First-principles data

When La4Mn3ZnSi4B12 (space group C222) is calculated with r²SCAN, the calculated band gap is 0.00 eV.

When CaLaNi4Pt6 (space group P6/mmm) is calculated with r²SCAN, the volume is 16.6 Å³/atom.

We ran r²SCAN on the (0001) surface of 2H-CrS2 (space group P63/mmc) and found that its surface energy is 0.04 J/m2.

We ran PBEsol on Nb3Fe2Co4Al3 (space group P-3m1) and found that its density is 7.70 g/cm³, its energy above competing phases is 16 meV/atom and its states at Fermi level is 0.43 per eV per atom.